DFT results

Q: What does r2SCAN+rVV10 give for the reaction H2(g) + F* → H* + HF(g) (exchange with a surface group; the two bonds swap partners) at a surface Ge atom on F-terminated Ge(111) (in-plane supercell area 1.25 nm²)?
A: The transition-state interatomic distance of the H–Ge bond made in the reaction is 1.83 Å, the transition-state interatomic distance of the H–F bond made in the reaction is 1.33 Å, the TS bond length of the H–H bond that is cleaved is 0.91 Å, the TS bond length of the Ge–F bond that is cleaved is 2.08 Å and the lower limit of the transition-state imaginary frequency is 1072 1/cm.